## CuCd3Ca4O8 [I4/mmm]
AM05 results
remark: doubtful: it includes the strain energy of another functional's geometry
alloy formation enthalpy from the P4/mmm parent compounds CaCuO2 and CaCdO2: 10.38 meV per atom